DFT results

[PBEsol0] beta-RbCO2, neutral carbon vacancy, supercell size: 32 atoms: computed widest gap near the Fermi level = 4.452 eV, computed gap between filled and empty levels = 4.452 eV
[optPBE-vdW] Ni3PdTi3P4 (Pm): computed band gap = 0.00 eV
[PET-OMat-S (machine-learned potential)] TaNbCoSi2 (Imm2): bulk modulus = 209 GPa
[N12-SX] IrSbTe (001) (P2_13), 9.6 Å thin film: electron affinity = 4.18 eV
[BEEF-vdW] Pd6CrMg (Pmmm), copper atom occupying a chromium lattice site, 1 of 4 replaced (remark: doubtful: it includes the strain energy of another functional's geometry): substitution energy = 1.73 eV
[PET-OMAD-S (machine-learned potential)] Cd5Pb3Sn2Se4Te6 (C2): volume = 27.8 Å³ per atom
[r2SCAN] In2Pd4LaSr9 (C2/m), long dopant–dopant distance: density of states within about 0.4 eV of the Fermi level = 0.584 states/eV per atom
[HSE06] In2GeSTe2 (110) (I4mm), 8.9 Å thin film (remark: doubtful: the cell's symmetry or starting geometry may have kept it from a lower structure): work function = 4.32 eV
[r2SCAN+SOC] Zr3SiN (Cmcm), indium atom occupying a silicon lattice site, 1 of 6 replaced (remark: doubtful: it includes the strain energy of another functional's geometry): substitution energy = 1.73 eV
[HISS] V4O2HF7 (P1): computed band gap = 4.02 eV
[HSE06] Sc4C2SSe (P-6m2), phosphorus atom occupying a carbon lattice site, 1 of 8 replaced: density of states within about 0.4 eV of the Fermi level = 0.121 states/eV per atom
[HISS] Sc3TiIr4 (P4/mmm), (110) surface, 6.6 Å film (remark: doubtful): density of states within about 0.2 eV of the Fermi level = 0.421 states/eV per atom
[BLYP] SrZn2InGa (Imm2), (100) surface, 8.7 Å film (remark: doubtful: it includes the strain energy of another functional's geometry): surface energy = 0.65 J/m²
[MACE-MPA-0 (machine-learned potential)] GaZnRu2Sc4 (R-3m), tin atom occupying a zinc lattice site, 1 of 4 replaced: substitution energy = -0.19 eV
[r2SCAN] Al4Cu2RhCo (Cmm2): density of states within about 0.4 eV of the Fermi level = 0.130 states/eV per atom, energy of mixing from RhCuAl2 and CoCuAl2 in the Cmme structure = 9.780 meV/atom
[WC] PtNi2CuAl2 (P4mm): computed band gap = 0.00 eV
[PBEsol] Sn3TiS6Se2 (R-3m), neutral lithium interstitial, relative to the pure elements, supercell of 24 atoms: defect formation energy = -2.45 eV
[DD-RSH-CAM] HgCdMgTe3 (P-4m2), neutral magnesium on the mercury site (site 2 of 2), supercell size: 24 atoms: computed widest gap near the Fermi level = 1.632 eV, computed gap between filled and empty levels = 1.632 eV
[PBEsol] CoPt2Cu (I4/mmm): lowest optical phonon at the zone centre (negative if imaginary) = 108.9 cm⁻¹
[PET-OMat-S (machine-learned potential)] WMoCl6Br2 (Imm2) (remark: doubtful: it includes the strain energy of another functional's geometry): energy of formation = -0.97 eV per atom
[r2SCAN] CoCuLuP2 (100) (I-4m2), 7.5 Å thin film: surface energy = 1.57 J/m²
[r2SCAN+SOC] La9Ru4In5 (I4/mmm), Zn substituting for In (8-fold site), 1 in 10: density of states within about 0.4 eV of the Fermi level = 0.741 states/eV per atom
[r2SCAN+D3(BJ)] GaBNP, Ge substituting for Ga in a sheet, 1 in 8: work function = 3.43 eV
[r2SCAN+SOC] Pt4BaSi4 (I4/m), lanthanum atom occupying a barium lattice site, 1 of 4 replaced: density of states within about 0.4 eV of the Fermi level = 0.299 states/eV per atom